We ran HSE06 + SOC on holes in Zn₃CdO₄ (P3m1, trigonal) and found that its thermopower at 600 K for a doping level of 1e+18 cm⁻³ is 730 uV/K, its thermopower at 600 K for a doping level of 1e+19 cm⁻³ is 531 uV/K, its thermopower at 600 K for a doping level of 1e+20 cm⁻³ is 333 uV/K and its thermopower at 600 K for a doping level of 1e+21 cm⁻³ is 141 uV/K. When electrons in Bi₂CaO₄ (Imma, orthorhombic) is calculated with r2SCAN + SOC, the thermopower at 600 K for a doping level of 1e+18 cm⁻³ is -658 uV/K, the thermopower at 600 K for a doping level of 1e+19 cm⁻³ is -460 uV/K, the thermopower at 600 K for a doping level of 1e+20 cm⁻³ is -268 uV/K and the thermopower at 600 K for a doping level of 1e+21 cm⁻³ is -102 uV/K.